dibarium ferrite in #74 by r²SCAN+U → hole effective mass along the a axis 0.48 m_e, effective hole mass along the crystallographic c axis 0.76 m_e, effective hole mass parallel to b 15 m_e
Cs₃RbV₂Br₉ in #12 by r²SCAN+U+rVV10 → hole mass m_h at 5 degrees from [101] 12 m_e, hole mass m_h at 8 degrees from [101̄] 49 m_e
CsLiUP₂S₈ in #167 by r²SCAN+rVV10 → effective hole mass along the crystallographic c axis 38 m_e
CsMn(NO₂)₃ in #146 by r²SCAN+U → hole effective mass in the ab plane 9.2 m_e, effective hole mass along the crystallographic c axis 5.1 m_e
PbCdZnO₄ in #74 by r²SCAN → hole effective mass along the a axis 0.88 m_e, effective hole mass parallel to b 8.8 m_e, effective hole mass along the crystallographic c axis 17 m_e
MgNiSiO₄ in #62 by r²SCAN+U → effective hole mass parallel to b 3.7 m_e, hole effective mass along the a axis 17 m_e
CdCo₂Br₆ in #12 by r²SCAN+U+rVV10 → effective hole mass parallel to b 0.98 m_e, hole mass 2° off the a-axis 15 m_e, effective hole mass along a direction tilted 2° from the normal to the a–b plane 39 m_e
KLiSr₂Cl₆ in #146 by r²SCAN+rVV10 → hole effective mass in the ab plane 18 m_e, effective hole mass along the crystallographic c axis 9.3 m_e
FrCuFeF₆ in #1 by r²SCAN+U → hole mass m_h at 8 degrees from [011] 23 m_e
CrTi₂V₃(PO₄)₆ in #1 by r²SCAN+U → hole mass m_h at 12 degrees from [011̄] 20 m_e
AgAlO2 in Pna21 by r²SCAN → effective hole mass along the crystallographic c axis 2.0 m_e, effective hole mass parallel to b 3.9 m_e, hole effective mass along the a axis 6.7 m_e
C₁₀H₅ClF₂N₂OS in #2 by r²SCAN+rVV10 → effective hole mass parallel to b 2.0 m_e
YAlTeO₆ in #163 by r²SCAN → hole effective mass in the ab plane 5.6 m_e, effective hole mass along the crystallographic c axis 2.7 m_e
Sr₂EuFeO₅ in #69 by r²SCAN+U → hole effective mass along the a axis 2.2 m_e, effective hole mass along the crystallographic c axis 3.0 m_e, effective hole mass parallel to b 3.4 m_e
Co₂(TeO₃)Cl₂ in #11 by r²SCAN+U+rVV10 → hole effective mass m_h* at 5° from the (100) normal 2.2 m_e, effective hole mass parallel to b 3.0 m_e, hole mass 5° off the c-axis 5.5 m_e
Zn2CoBr6 in Ibam by r²SCAN+U+rVV10 → effective hole mass along the crystallographic c axis 4.5 m_e, effective hole mass parallel to b 4.8 m_e, hole effective mass along the a axis 13 m_e
Rb2Tl3InCl6 in C2/m by r²SCAN+rVV10 → effective hole mass parallel to b 0.49 m_e, effective hole mass along the crystallographic c axis 0.55 m_e, m_h* (⊥ bc plane) 44 m_e
Li₂GaH₅ in #141 by r²SCAN → hole effective mass in the ab plane 1.4 m_e, effective hole mass along the crystallographic c axis 8.7 m_e
Nd₃EuO₄Cl₄ in #25 by r²SCAN → hole effective mass along the a axis 4.5 m_e, effective hole mass parallel to b 10 m_e, effective hole mass along the crystallographic c axis 18 m_e
K₂Se₂S in #36 by r²SCAN+rVV10 → hole effective mass along the a axis 1.5 m_e, effective hole mass along the crystallographic c axis 2.3 m_e, effective hole mass parallel to b 29 m_e
SrCoTaO₅ in #15 by r²SCAN+U → hole effective mass m_h* at 3° from the (100) normal 2.6 m_e, hole mass 3° off the c-axis 12 m_e, effective hole mass parallel to b 17 m_e
BiUTiO₆ in #163 by r²SCAN+U → hole effective mass in the ab plane 35 m_e, effective hole mass along the crystallographic c axis 38 m_e
Tl₂CuAsO₄ in #4 by r²SCAN → effective hole mass parallel to b 1.4 m_e, hole effective mass m_h* at 2° from the (100) normal 14 m_e
Cs2CuVSe4 in Fddd by r²SCAN+rVV10 → hole effective mass along the a axis 0.77 m_e, effective hole mass parallel to b 4.2 m_e, effective hole mass along the crystallographic c axis 29 m_e
Ca6Co3ScO12 in C2 by r²SCAN+U → hole mass 5° off the c-axis 6.7 m_e, hole effective mass m_h* at 5° from the (100) normal 14 m_e, effective hole mass parallel to b 41 m_e
C₆H₅N₅ in #9 by r²SCAN+rVV10 → hole mass 5° off the c-axis 2.8 m_e, effective hole mass parallel to b 17 m_e, hole effective mass m_h* at 5° from the (100) normal 33 m_e
YCuS₂ in #62 by r²SCAN → effective hole mass parallel to b 0.88 m_e, effective hole mass along the crystallographic c axis 1.4 m_e, hole effective mass along the a axis 2.7 m_e
SrRhTeO₆ in #163 by r²SCAN → hole effective mass in the ab plane 3.9 m_e, effective hole mass along the crystallographic c axis 12 m_e
Rb3H3P2O8 in C2/m by r²SCAN → hole mass 2° off the a-axis 6.2 m_e, effective hole mass parallel to b 7.3 m_e, effective hole mass along a direction tilted 2° from the normal to the a–b plane 7.4 m_e
Y₃Mg₂TiS₈ in #166 by r²SCAN → hole effective mass in the ab plane 5.6 m_e, effective hole mass along the crystallographic c axis 7.2 m_e
Cs4LaPm3Se8 in R-3m by r²SCAN+rVV10 → hole effective mass in the ab plane 0.62 m_e, effective hole mass along the crystallographic c axis 3.5 m_e
C₆H₈MnN₂O₄S in #63 by r²SCAN+rVV10 → effective hole mass along the crystallographic c axis 3.3 m_e, effective hole mass parallel to b 11 m_e, hole effective mass along the a axis 12 m_e